Computed values

compound  space group  system  functional  remark  result  measured
ordered In1.5Ga0.5O3  Ia-3  Cl_{O} defect, under the most favorable growth conditions for the defect  r2SCAN with HSE06 band edges  further charges may be stable  formation energy with Fermi level at valence band top (charge +1) -0.84 eV  -
a-Sr0.8Si0.2O1.2/InP interface  -  -  r²SCAN  a learned potential made the glass; this method failed its lab check  insulator density 4.058 g/cm³; insulator's optical permittivity 2.974  -
calcium manganite  Imma  -  r²SCAN  -  Neel temperature 90 K; mean field temperature 138 K; Curie Weiss temperature -204 K; magnon bandwidth 30 meV; fastest magnon speed 9.5 km/s  CaMnO3 (Pnma): Néel temperature = 120 K
TiV6W5  Immm  -  r²SCAN  -  Young's modulus 169 GPa; universal anisotropy index 0.65  -
Ti3Ni2Au  P-3m1  -  r²SCAN  -  field gradient Vzz (Au) -3.23 ×10²¹ V/m²; field gradient's asymmetry (Au) 0.00  -
MnFeB  P-1  -  r2SCAN + spin-orbit coupling  -  orbital moments (spins along [0.08 0.63 1], Mn) 0.015 μB; orbital moments (spins along [0.08 0.63 1], Fe) 0.045 μB; orbital moments (spins along [−0.08 1 −0.48], Mn) 0.012 μB; orbital moments (spins along [−0.08 1 −0.48], Fe) 0.037 μB  -
Si2BAs  I-42d  -  HSE06 + spin-orbit coupling  -  undoped Seebeck coefficient with scattering by density of states (300 K) 56 μV/K  -
Bi2SeS2  R-3m  holes  r2SCAN + spin-orbit coupling  The undoped crystal's own electrons and holes change the coefficient by 10 μV/K or more up to 10¹⁹ per cm³ at 600 K and up to 10²⁰ at 900 K, and the second set's often at heavier doping and lower temperature too. Those values, of which some even have their sign reversed, hang on the gap, and on giving electrons and holes the same relaxation time. r2SCAN usually makes a gap too narrow. HSE06 gives these bands a gap of 0.62 eV  Seebeck coefficient at 900 K (doping 1e+18 per cm³) -78 μV/K; Seebeck coefficient at 900 K (doping 1e+19 per cm³) 104 μV/K  -
WSi2 (110)–Bi2Se3 monolayer interface  -  -  r2SCAN+rVV10  the sheet didn't stay whole  change of vacuum level on adding the sheet 0.387 eV  -
ErIr3B2  P6/mmm  -  r²SCAN  -  field gradient Vzz (Ir) 17.0 ×10²¹ V/m²; field gradient's asymmetry (Ir) 0.49; quadrupole coupling size (Ir) 335 MHz; highest NQR line (Ir) 174 MHz; field gradient Vzz (B) -0.33 ×10²¹ V/m²  -
SrAu2ZnSi  I-4m2  -  r²SCAN  -  field gradient Vzz (Au) 18.2 ×10²¹ V/m²; field gradient's asymmetry (Au) 0.78  -
K2CaHgF6  P21/c  -  r²SCAN  -  field gradient Vzz (Hg) -2.74 ×10²¹ V/m²; field gradient's asymmetry (Hg) 0.69; quadrupole coupling size (Hg) 25.6 MHz; highest NQR line (Hg) 13.8 MHz  -
Ba2LaPdO6  Fm-3m  -  r²SCAN  -  spin wave stiffness 646 meV Å²; exchange stiffness 1.6 pJ/m  -
Cd2GeAs4 (001) [Pnma] on top of WO3 (001) [P4/nmm]  -  -  r2SCAN+rVV10 with HSE06 band edges  -  valence offset (film less substrate) 1.81 eV; conduction offset (film less substrate) 0.87 eV  -
CaScAgAu  P4mm  -  r²SCAN  -  quadrupole coupling size (Au) 112 MHz; highest NQR line (Au) 56.1 MHz  -
NiPd5Au2  Pbam  -  r2SCAN + spin-orbit coupling  -  magnetic anisotropy constant 0.065 MJ/m³; magnetic anisotropy energy 0.049 meV per magnetic atom  -